## amorphous gallium-zinc oxide (2:1 Ga:Zn), O atom (bonded to 2 Ga and 1 Zn at 1.84 to 2.10 Å) (the higher in coupling of 2 such), defect-free, quenched sample 6
r2SCAN results
remark: such values missed their lab check; a learned potential made the glass
quadrupole coupling C_Q of ¹⁷O: 4.40 MHz
field-gradient asymmetry η: 0.60

## amorphous indium-zinc oxide (2:1 In:Zn), O atom (bonded to 2 In and 2 Zn; 3.95 Å from the defect) at an O vacancy (charge 0; the missing O was bonded to 3 In and 1 Zn; nearest metals In at 1.2 Å, In at 2.2 Å, In at 2.4 Å, Zn at 2.6 Å and In at 3.6 Å)
r2SCAN results
remark: such values missed their lab check; a learned potential made the glass; it may ionize in a larger cell
quadrupole coupling C_Q of ¹⁷O: 3.37 MHz
field-gradient asymmetry η: 0.48

## non-crystalline Ga2O3, O atom (bonded to 3 Ga; 3.31 Å from the defect) at an O vacancy holding one H (charge -1; as H on metal; the missing O was bonded to 3 Ga; nearest metals Ga at 1.6 Å, Ga at 1.9 Å, Ga at 2.1 Å, Ga at 3.2 Å and Ga at 3.4 Å)
r2SCAN results
remark: such values missed their lab check; a learned potential made the glass; metals trap two of the electrons
quadrupole coupling C_Q of ¹⁷O: 5.99 MHz
field-gradient asymmetry η: 0.79

## amorphous phase of InGaZnO4 (3 K/ps quench), O atom (bonded to 1 Ga and 2 Zn; 3.60 Å from the defect) at an O vacancy holding one H (charge -1; as H on metal; the missing O was bonded to 3 Ga; nearest metals Ga at 1.7 Å, Ga at 2.0 Å, Ga at 2.2 Å, Ga at 3.0 Å and Zn at 3.3 Å)
LAK on r2SCAN geometries results
remark: such values missed their lab check; a learned potential made the glass; metals trap two of the electrons, and in HSE06 such forms are almost never as stable as charge +1
quadrupole coupling C_Q of ¹⁷O: 2.38 MHz

## amorphous indium-zinc oxide (1:5 In:Zn), O atom (bonded to 4 Zn; 2.88 Å from the defect) at an O vacancy with one H 2.3 Å away (charge -1; as H on metal; the missing O was bonded to 1 In and 4 Zn; the metals nearest to the vacant site are Zn at 1.5 Å, Zn at 1.7 Å, Zn at 2.0 Å, Zn at 2.4 Å and In at 2.4 Å)
LAK on r2SCAN geometries results
remark: such values missed their lab check; a learned potential made the glass; it may ionize in a larger cell; metals trap two of the electrons, and in HSE06 such forms are almost never as stable as charge +1
quadrupole coupling C_Q of ¹⁷O: 2.24 MHz

## amorphous phase of In-Ga-Zn-O with 5:1:3 cation stoichiometry, O atom (bonded to 1 In, 1 Ga and 2 Zn; 3.21 Å from the defect) at an O vacancy holding one H (charge -1; as H on metal; the missing O was bonded to 2 In and 2 Zn; nearest metals In at 1.7 Å, In at 2.0 Å, Zn at 2.3 Å, Zn at 2.9 Å and Ga at 3.6 Å)
r2SCAN results
remark: such values missed their lab check; a learned potential made the glass; it may ionize in a larger cell; metals trap two of the electrons, and in HSE06 such forms are almost never as stable as charge +1
quadrupole coupling C_Q of ¹⁷O: -3.40 MHz
field-gradient asymmetry η: 0.48

## amorphous indium-gallium oxide (2:1 In:Ga), O atom (bonded to 3 In and 1 Ga; 3.99 Å from the defect) at interstitial H (charge -1; as a hydroxyl; nearest metals In at 2.6 Å, In at 2.8 Å, In at 2.8 Å, In at 2.8 Å and Ga at 2.8 Å)
HSE06 on r2SCAN geometries results
remark: such values missed their lab check; a learned potential made the glass; metals trap two of the electrons, and in HSE06 such forms are almost never as stable as charge +1; includes a lasting rearrangement of the glass
quadrupole coupling C_Q of ¹⁷O: 3.80 MHz

## amorphous gallium-zinc oxide (1:2 Ga:Zn), O atom (bonded to 2 Ga and 1 Zn; 2.86 Å from the defect) at interstitial H (charge -1; as a hydroxyl; nearest metals Ga at 2.3 Å, Zn at 2.4 Å, Zn at 2.6 Å, Zn at 2.7 Å and Zn at 3.0 Å)
LAK on r2SCAN geometries results
remark: such values missed their lab check; a learned potential made the glass; metals trap two of the electrons, and in HSE06 such forms are almost never as stable as charge +1; includes a lasting rearrangement of the glass
quadrupole coupling C_Q of ¹⁷O: 5.01 MHz